DFT results

With DFT-PBEsol, we obtain for As_S (site 5 of 5) in Mg₃Zn₅S₅Te₃ in P3m1 (1/15 substitution) a substitution energy of 1.86 eV.
Calculations on Cd_Zn (site 1 of 3) in Sr₂Ag₃Zn₄Sn in C222 (1/12 substitution) with DFT-HSE06 (remark: doubtful: it includes the strain energy of another functional's geometry) yield a substitution energy of -0.04 eV.
Calculations on Cu substituting for Co in CoPtO4 in I41md (1 in 4) with DFT-HSE06 yield a substitution energy of 2.75 eV.
Calculations on In substituting for Sn (site 2 of 2) in AgSn2As3 in Cc (1 in 12) with DFT-PBEsol yield a substitution energy of -0.09 eV.
Calculations on Br substituting for S in KNaS in Pnma (1 in 8) with r2SCAN+rVV10 yield a substitution energy of 1.36 eV.
With SevenNet-l3i5 (machine-learned potential), we obtain for P_O in rock-salt ZnO (1/27 substitution) a substitution energy of 4.15 eV.
With BEEF-vdW, we obtain for In_Sn in Rh₇Sn in Fm-3m (1/4 substitution) (remark: doubtful: it includes the strain energy of another functional's geometry) a substitution energy of 0.42 eV.
With BLYP, we obtain for Sn_Sb in Ga₄GeSb₂Se in I-42m (1/10 substitution) (remark: doubtful: it includes the strain energy of another functional's geometry) a substitution energy of 0.83 eV.
With r2SCAN+SOC, we obtain for P_S in Sc₅Sb₃S in P-31m (1/6 substitution) (remark: doubtful: it includes the strain energy of another functional's geometry) a substitution energy of 1.23 eV.
Calculations on V substituting for Mn in LaMnSiN in P4/nmm (1 in 8) with PET-OMat-S (machine-learned potential) yield a substitution energy of 0.39 eV.
With DFT-r2SCAN, we obtain for Cu_Zn in LaPt₄Zn in Cmmm (1/6 substitution) a substitution energy of 0.76 eV.
With MS-B86bl, we obtain for Hg_Au in Pd₃AuBi₆Sb₂ in R-3 (1/4 substitution) (remark: doubtful: it includes the strain energy of another functional's geometry) a substitution energy of 0.66 eV.